Calculated properties

We ran r2SCAN with a full core hole on an O atom (of a hydroxyl; neighbours In at 2.10 Å (which has 5 O), Zn at 2.14 Å (4 O), Zn at 2.23 Å (4 O); H at 0.975 Å; 0.97 Å from the defect) at interstitial H (charge +1; as a hydroxyl; nearest metals Zn at 2.3 Å, Zn at 2.6 Å, In at 2.7 Å, Ga at 2.7 Å and Zn at 2.7 Å) in amorphous InGaZnO4 generated with a cooling rate of 270 K/ps (1 eV smearing, energy calibration from the experimental ZnO peak position) (remark: not checked against measurements; a learned potential made the glass) and found that its σ_abs at the only O K-edge peak is 1.09 Mb.
When an O atom (neighbours Zn at 2.00 Å (which has 4 O), In at 2.14 Å (5 O), In at 2.19 Å (5 O), In at 2.23 Å (7 O)) in a-InZnO (In:Zn = 5:1) (defect-free, melt-quenched sample 3, broadened by 1 eV, energy scale aligned to the experimental peak of ZnO) is calculated with r2SCAN with half a core hole (remark: not checked against measurements; a learned potential made the glass), the O K-edge XANES peak height (absolute cross section, peak 1 of 4) is 1.10 Mb, the O K-edge XAS peak cross-section (peak 2 of 4) is 0.90 Mb, the O K-edge absorption cross section at the 3rd of 4 peaks is 1.00 Mb and the cross section at the 4th of 4 maxima in the O K-edge XANES is 0.48 Mb.
When an O atom (neighbours Ga at 1.85 Å (which has 5 O), Ga at 2.08 Å (5 O), In at 2.22 Å (6 O)) in amorphous mixed oxide of indium, gallium and zinc in the atomic proportions 2:3:1 (defect-free, melt-quenched sample 6, broadened by 1 eV, energy scale aligned to the experimental peak of ZnO) is calculated with r2SCAN with a full core hole (remark: not checked against measurements; a learned potential made the glass), the O K-edge XANES peak height (absolute cross section, peak 1 of 3) is 0.75 Mb, the O K-edge XAS peak cross-section (peak 2 of 3) is 0.80 Mb and the O K-edge absorption cross section at the 3rd of 3 peaks is 0.78 Mb.
When an O atom (neighbours Ga at 1.84 Å (which has 4 O), Ga at 1.86 Å (4 O), Ga at 2.16 Å (5 O), Zn at 2.29 Å (5 O)) in amorphous Ga-Zn oxide (Ga:Zn = 5:1) (defect-free, quenched sample 2, 1 eV broadening, energy scale calibrated to ZnO's measured peak) is calculated with r2SCAN with a full core hole (remark: not checked against measurements; a learned potential made the glass), the O K-edge XANES peak height (absolute cross section, peak 1 of 2) is 1.24 Mb and the O K-edge XAS peak cross-section (peak 2 of 2) is 0.54 Mb.
When an O atom (neighbours Ga at 1.85 Å (which has 4 O), Ga at 1.94 Å (4 O), Ga at 2.00 Å (5 O), Zn at 2.13 Å (4 O); 3.28 Å from the defect) at an O vacancy (charge +2; the missing O was bonded to 2 Ga and 1 Zn; nearest metals Ga at 2.7 Å, Ga at 3.2 Å, Ga at 3.3 Å, Zn at 3.4 Å and Ga at 3.5 Å) in a-GaZnO (Ga:Zn = 1:1) (1 eV smearing, energy calibration from the experimental ZnO peak position) is calculated with LAK with a full core hole on r2SCAN geometries (remark: not checked against measurements; a learned potential made the glass; includes a lasting rearrangement of the glass), the O K-edge XANES peak height (absolute cross section, peak 1 of 3) is 1.52 Mb, the O K-edge XAS peak cross-section (peak 2 of 3) is 0.70 Mb and the O K-edge absorption cross section at the 3rd of 3 peaks is 0.68 Mb.
When an O atom (neighbours In at 2.11 Å (which has 6 O), In at 2.20 Å (5 O), In at 2.24 Å (5 O), In at 2.29 Å (6 O)) in amorphous In-Ga oxide (In:Ga = 1:2) (defect-free, quenched sample 2, 1 eV broadening, energy scale calibrated to ZnO's measured peak) is calculated with r2SCAN with half a core hole (remark: not checked against measurements; a learned potential made the glass), the O K-edge XANES peak height (absolute cross section, peak 1 of 4) is 1.08 Mb, the O K-edge XAS peak cross-section (peak 2 of 4) is 0.85 Mb, the O K-edge absorption cross section at the 3rd of 4 peaks is 0.91 Mb and the cross section at the 4th of 4 maxima in the O K-edge XANES is 0.47 Mb.
When an O atom (neighbours Ga at 1.85 Å (which has 4 O), In at 2.10 Å (6 O), In at 2.24 Å (6 O)) in a-InGaO (In:Ga = 3:1) (defect-free, melt-quenched sample 5, broadened by 1 eV, energy scale aligned to the experimental peak of ZnO) is calculated with LAK with a full core hole on r2SCAN geometries (remark: not checked against measurements; a learned potential made the glass), the O K-edge XANES peak height (absolute cross section, peak 1 of 3) is 1.15 Mb, the O K-edge XAS peak cross-section (peak 2 of 3) is 0.54 Mb and the O K-edge absorption cross section at the 3rd of 3 peaks is 0.31 Mb.
We ran LAK with a full core hole on r2SCAN geometries on an O atom (neighbours Zn at 2.01 Å (which has 4 O), In at 2.14 Å (5 O), In at 2.14 Å (5 O), In at 2.37 Å (5 O)) in amorphous mixed oxide of indium, gallium and zinc in the atomic proportions 2:1:3 (defect-free, melt-quenched sample 2, broadened by 1 eV, energy scale aligned to the experimental peak of ZnO) (remark: not checked against measurements; a learned potential made the glass) and found that its O K-edge XANES peak height (absolute cross section, peak 1 of 3) is 1.13 Mb, its O K-edge XAS peak cross-section (peak 2 of 3) is 0.73 Mb and its O K-edge absorption cross section at the 3rd of 3 peaks is 0.72 Mb.